Compound & Space group & Functional & Result \\
\hline
Mn$_{2}$FeIr & I$\bar{4}$m2 & r2SCAN meta-GGA & unscreened Drude plasma frequency ħω_p 3.95 eV; lowest unscreened intraband plasma energy over electric-field directions 3.55 eV; lowest-energy plasmon 20.73 eV; solar absorptance α$_{s}$ (opaque) 41 %; T$_{lum}$ (film thickness 10 nm) 15 %; spectral extent of optical hyperbolicity 0.00 eV \\
Ba$_{2}$NiRhSi$_{2}$ & P$\bar{4}$m2 & r²SCAN+rVV10 & mean Ba Bader volume 39.4 Å^3; mean Ni Bader volume 14.4 Å^3; mean Rh Bader volume 20.9 Å^3; mean Si Bader volume 23.6 Å^3 \\
Sr2Ga3 & Fdd2 & r2SCAN meta-GGA & orbital-resolved DOS at E$_{F}$ for Sr 4d (eV⁻¹ per Sr atom) 0.49; orbital-resolved DOS at E$_{F}$ for Ga 4s (eV⁻¹ per Ga atom) 0.035; orbital-resolved DOS at E$_{F}$ for Ga 4p (eV⁻¹ per Ga atom) 0.49 \\
La$_{2}$Ni$_{3}$AuGa$_{4}$ & P$\bar{4}$m2 & r2SCAN meta-GGA & V/N 18.2 Å^3/atom \\